r2SCAN meta-GGA run on YScInN3 [Pm] finished: conduction-band effective mass = 0.49 mₑ
DFT (PBE) run on Ba2ZrTiO6 (barium zirconium titanium oxide) [P4mm, #99] (remark: doubtful: the cell may not be fully relaxed) finished: calculated minimum direct band gap = 2.071 eV
GW (G0W0 from PBE) run on wurtzite AlP, under biaxial strain of +2% in the (0001) plane, other dimensions fixed finished: calculated Eg = 2.68 eV; vs experiment: unstrained AlP (F-43m): band gap = 2.45 eV (300 K, indirect)
MACE-MPA-0 (machine-learned potential) run on InBi [P4/nmm] finished: single-crystal elastic constant C44 = 19.70 GPa, νH = 0.282, longitudinal sound speed in the polycrystalline material = 2.066 km/s, polycrystalline shear wave velocity = 1.139 km/s, Debye characteristic temperature from elastic data = 119.3 K; vs experiment: Debye temperature = 140 K (B10 tetragonal, calorimetric, low-temperature limit)
PET-MAD-S 1.6 (machine-learned potential) run on Au2CuSn3 [P63/mcm], +3% biaxial strain in the (0001) plane finished: mean atomic volume = 22.4 Å³/atom
optB86b-vdW run on Mg2Hg3S4Se [R3m, #160] finished: ΔEf = -0.68 eV atom⁻¹
PET-OMat-S (machine-learned potential) run on RuPdSi4 [R-3m] finished: single-crystal elastic constant C44 = 20.55 GPa
HSE06@PBE run on Bi2Se3 (bismuth selenide), nanosheet finished: calculated minimum direct band gap = 1.790 eV